Simulation summary

* beryllium zinc telluride (BeZn₃Te₄) (Cm): PBE0@PBE calculated E_gap 3.14 eV